Computed values

Q: What does hybrid DFT (HSE06) give for BaRh$_{2}$In$_{9}$ (P6/mmm)?
A: The density of electronic states g(E) within roughly 0.4 eV on either side of the Fermi level is 0.212 states/eV per atom.

Task: estimate the DFT (PBEsol) result for Mn substituting for Ti ($\mathrm{Mn_{Ti}}$) (4-fold site) in Ti$_{8}$C$_{4}$N (R$\bar{3}$m) (1 in every 16 substituted).
Answer: density of electronic states g(E) within roughly 0.4 eV on either side of the Fermi level 0.524 states/eV per atom, spin polarisation near the Fermi level 4.27 %, total spin magnetic moment of the cell 1.26 Bohr magnetons and maximum atom-resolved spin moment 1.059 Bohr magnetons

Task: estimate the r2SCAN+SOC result for neutral Ag on the Ga site ($\mathrm{Ag_{Ga}}$) (4-fold site) in Sr$_{2}$Au$_{4}$AgGa$_{3}$ (C222) (30-site supercell).
Answer: density of electronic states g(E) within roughly 0.4 eV on either side of the Fermi level 0.382 states/eV per atom

Q: What does DFT (PBEsol) give for a neutral vacancy on the La sublattice ($\mathrm{V_{La}}$) in LaRuCoB$_{2}$ (I$\bar{4}$m2) (25-site supercell)?
A: The density of electronic states g(E) within roughly 0.4 eV on either side of the Fermi level is 0.517 states/eV per atom.